First-principles data

r²SCAN run on cubic BeAlB (#216), (331) surface finished: surface energy = 1.9 J/m2
r²SCAN run on BaSrZrSnO6 (F-43m), (110) surface finished: surface energy = 1.4 J/m2
r²SCAN run on hexagonal NdNi6Ge4 (#187), (0001) surface, no spin finished: surface energy = 1.6 J/m2
r²SCAN run on Nb5Ga2Sb (I4/mcm), (310) surface finished: surface energy = 2.2 J/m2
r²SCAN+rVV10 run on cubic Ce3HgO (#221), (211) surface finished: surface energy = 1.2 J/m2
r²SCAN run on tetragonal Cu2GaAlSe4 (#82), (101) surface finished: surface energy = 0.5 J/m2
r²SCAN+rVV10 run on tetragonal BaGaAlSe4 (#125), (100) surface finished: surface energy = 0.4 J/m2
r²SCAN run on orthorhombic CaAl4S7 (#31), (101) surface finished: surface energy = 0.5 J/m2